Computed values

## CaPd4Bi2 (P42/mnm), (100) surface, 12.0 Å film
WC results
density of states within about 0.2 eV of the Fermi energy: 0.619 states/eV per atom

## Ti4NO (I41md), (100) surface, 10.4 Å film
r²SCAN results
surface energy γ: 2.45 J/m^2

## GeO₄Zr (I4₁/a), Ce-on-Zr substitution, 1 out of 4
r²SCAN results
computed largest energy gap near the Fermi level: 2.166 eV
computed highest occupied to lowest unoccupied eigenvalue gap: 2.166 eV

## Ge₄Ta₃Ti₃ (Amm2)
PET-OMat-S (machine-learned potential) results
volume: 16.4 Å^3/atom

## AlCaCu₂ (R3̄m), neutral Cu self-interstitial, supercell of 32 atoms
r²SCAN results
density of states within about 0.4 eV of the Fermi energy: 0.406 states/eV per atom

## Au₄Ga₃Y₂Zn (C222)
HSEsol results
density of states within about 0.4 eV of the Fermi energy: 0.378 states/eV per atom

## PdPt₃Se₈ (R3̄m), 2D sheet, 2-layer-thick film
optB86b-vdW results
ionization potential: 5.38 eV

## PtAg3Zn4 (P4/mmm), (110) surface, 10.2 Å film
r2SCAN+SOC results
remark: doubtful
density of states within about 0.2 eV of the Fermi energy: 0.353 states/eV per atom

## Cd₃S₄Se₂Zn₃ (P1), neutral Cd vacancy (next to 2 S and 2 Se), supercell of 36 atoms
HSE06 results
computed largest energy gap near the Fermi level: 1.669 eV
computed highest occupied to lowest unoccupied eigenvalue gap: 0.271 eV
total spin magnetic moment of the cell: 2 μ_B
maximum local spin moment: 0.465 μ_B

## CdInLiSe₃ (Cm), (010) slab, 10.5 Å thick
HSE06 results
average distance from each atom to its closest neighbor: 2.540 Å
z_max − z_min of the slab's atomic positions: 8.921 Å
separation of the closest pair of atoms: 2.481 Å

## double perovskite O₆SbScSr₂ (P2₁/c), (010) slab, 8.5 Å thick
PET-OMAD-S (machine-learned potential) results
surface energy γ: 1.32 J/m^2

## Au₉Ti (C2/m), Cd-on-Au substitution (site 2 of 5), 1 out of 27
PBEsol results
substitution energy: -0.43 eV

## MgBeZn2Te4 (P3m1), (11-20) surface, 6.4 Å film
MACE-MPA-0 (machine-learned potential) results
surface energy γ: 0.19 J/m^2

## Au₆MgZn₅ (Immm), (001) slab, 13.1 Å thick
HSE06 results
remark: doubtful: it includes the strain energy of another functional's geometry
surface energy γ: 0.87 J/m^2

## C₃GeSi₃Sn (C2), neutral Si antisite on the Sn site, 32-atom supercell, referenced to the pure elements
PBEsol+D3(BJ) results
remark: doubtful: it includes the strain energy of another functional's geometry
E_f: -0.75 eV

## GaI₄Na₃ (I4/mmm), (100) slab, 16.0 Å thick
HSE06 results
ionization potential: 5.35 eV